Calculated properties

intermetallic Ca2Pd3ZnSn4 (P-4m2, tetragonal) was studied in DFT (r2SCAN), where its computed VBM–CBM gap equals 0.00 eV.